Calculated properties

Crystal; Method; Shortest adatom–Cu bond length at the global-minimum site [angstrom]; Adatom height at the lowest-energy site, relative to the outermost atom of the clean surface [angstrom]; net atomic charge from Bader analysis at the most stable site [e]; Hirshfeld spin moment (absolute value) of the adsorbed atom at its global-minimum adsorption site [μB]; Energy of the hcp hollow relative to the fcc hollow [eV]
adsorbed Ru monomer on Cu(111) stretched biaxially by 3%; r²SCAN+rVV10; 2.43; 1.82; 0.08; 2.62; 0.014